Calculated properties

Crystal & Symmetry & Case & Method & Remark & Result \\
\hline
sapphire (Al$_2$O$_3$) & - & arsenic replacing aluminum (As$_{\mathrm{Al}}$), net spin 0 μB at charge -2 and 1 μB at charge -3 & DD-r2SCAN & one charge is never the lowest (negative U) & charge-state transition level (2−/3−) referenced to the VBM 8.66 eV; charge-state transition level (2−/3−) under the CBM 1.49 eV \\
monoclinic B$_4$C & Cm & chlorine replacing carbon (Cl$_{\mathrm{C}}$), on the 2a site with 4 B neighbours at a mean 1.56 Å & DFT-HSE06 & the host's gap may be too narrow & charge-state transition level (3+/2+) referenced to the VBM 1.82 eV; charge-state transition level (3+/2+) under the CBM 1.99 eV \\
O interstitial in 1:2:1 (In:Ga:Zn) amorphous In-Ga-Zn oxide & - & at a site where it rests at charge 0 as a peroxide ion, with O bonded to Ga at 1.93 Å, Zn at 1.99 Å, and O bonded to Ga at 1.84 Å & DFT-HSE06 & a learned potential made the glass; not checked against measurements, and a related check on crystals missed; one site in one model & charge-state transition level (0/2−) referenced to the VBM 1.70 eV \\
monoclinic InAl$_7$N$_8$ & Cm & niobium replacing aluminum (Nb$_{\mathrm{Al}}$), an ordered alloy, on the 4b site with 4 N neighbours at a mean 1.90 Å & G0W0 from r2SCAN + r2SCAN relaxation energies & less sure for a partly filled d or f shell; the host's gap may be too narrow; not converged with the cell's size; not checked against measurements & charge-state transition level (2+/+) referenced to the VBM 2.82 eV \\
bixbyite In2O3 & Ia-3 & Zn on In's site next to a vacancy of In, on the In site with 6 O neighbours at a mean 2.18 Å and the In site with 6 O neighbours at a mean 2.19 Å, net spin 4 μB at charge +2 and 3 μB at charge +1 & DFT-HSE06 & the same atoms are lower as another defect; the spin is unsure; the host itself traps this carrier about as well & charge-state transition level (2+/+) referenced to the VBM 0.43 eV; charge-state transition level (2+/+) under the CBM 2.17 eV \\
cubic Y$_2$O$_3$ & - & calcium replacing yttrium (Ca$_{\mathrm{Y}}$), on the Y site with 6 O neighbours at a mean 2.28 Å, net spin 2 μB at charge +1 and 1 μB at charge 0 & HISS & the same atoms are lower as another defect; the host itself traps this carrier about as well; this method missed its lab check & charge-state transition level (+/0) referenced to the VBM 0.90 eV; charge-state transition level (+/0) under the CBM 5.52 eV \\
monoclinic HfO2 & P21/c & Y on Hf's site next to interstitial H, net spin 0 μB at charge 0 and 1 μB at charge -1 & DD-r2SCAN & one charge is never the lowest (negative U) & charge-state transition level (0/−) referenced to the VBM 6.11 eV; charge-state transition level (0/−) under the CBM 0.47 eV \\
rock-salt MgO & - & zinc replacing magnesium (Zn$_{\mathrm{Mg}}$), net spin 1 μB at charge +1 and 0 μB at charge 0 & DFT-HSE06 & - & charge-state transition level (+/0) referenced to the VBM 0.08 eV; charge-state transition level (+/0) under the CBM 6.46 eV \\
sinoite (Si$_2$N$_2$O) & - & nitrogen–vacancy complex (N$_{\mathrm{O}}$–Va$_{\mathrm{O}}$), in its lowest form at each charge & DFT-r2SCAN & not checked against measurements & charge-state transition level (0/−) referenced to the VBM 1.46 eV; ∂(ε(0/-1) − E$_{VBM}$)/∂P 7 meV/GPa; d(E$_C$ − E$_T$)/dp, 0/-1 level 59 meV/GPa \\
α-quartz SiO2 & P3221 & P on Si's site next to interstitial H, net spin 1 μB at charge +1 and 0 μB at charge 0, in a metastable form at charge +1 & DFT-r2SCAN & one charge is never the lowest (negative U); this method missed its lab check & charge-state transition level (+/0) referenced to the VBM 1.72 eV; charge-state transition level (+/0) under the CBM 4.89 eV \\
PbZrO3 & Pbam & interstitial Ru & DFT-HSE06 & a lower state may be missing; less sure for a partly filled d or f shell; an unsure finite-size correction; the host's gap is unsure; this method missed its lab check & charge-state transition level (5+/4+) referenced to the VBM 0.69 eV; charge-state transition level (5+/4+) under the CBM 3.24 eV \\
HfZrO$_4$ & Pc & nitrogen replacing oxygen (N$_{\mathrm{O}}$), on the O site with 1 Hf + 2 Zr neighbours at a mean 2.11 Å, net spin 0 μB at charge +3 and 1 μB at charge +2, in a metastable form at charge +2 & DD-r2SCAN & it has rearranged away from the named sites & charge-state transition level (3+/2+) referenced to the VBM 1.89 eV; charge-state transition level (3+/2+) under the CBM 4.44 eV \\
zircon-type ZrSiO$_4$ & - & barium replacing zirconium (Ba$_{\mathrm{Zr}}$) & DD-RSH-CAM & - & charge-state transition level (0/−) referenced to the VBM 1.80 eV; charge-state transition level (0/−) under the CBM 6.20 eV; charge-state transition level (−/2−) referenced to the VBM 2.13 eV; charge-state transition level (−/2−) under the CBM 5.87 eV \\
monoclinic ZrO2 & P21/c & Ir on Zr's site, net spin 0 μB at charge -1 and 1 μB at charge -2 & HISS & one charge is never the lowest (negative U); this method missed its lab check & charge-state transition level (−/2−) referenced to the VBM 5.19 eV; charge-state transition level (−/2−) under the CBM 0.94 eV \\
cubic InAl$_3$As$_4$ & P$\bar{4}$3m & gold replacing aluminum (Au$_{\mathrm{Al}}$), an ordered alloy & DFT-HSE06 & spin-orbit coupling matters here, and is left out; less sure for a partly filled d or f shell & charge-state transition level (−/2−) referenced to the VBM 1.15 eV; charge-state transition level (−/2−) under the CBM 1.00 eV \\
MgZn3Se4 & P-43m & Bi on Zn's site, an ordered alloy & DD-RSH-CAM & spin-orbit coupling matters here, and is left out; a lower state may be missing & charge-state transition level (2+/+) referenced to the VBM 0.38 eV; charge-state transition level (2+/+) under the CBM 2.99 eV; charge-state transition level (+/0) referenced to the VBM 2.53 eV; charge-state transition level (+/0) under the CBM 0.84 eV; charge-state transition level (0/−) referenced to the VBM 3.02 eV; charge-state transition level (0/−) under the CBM 0.35 eV \\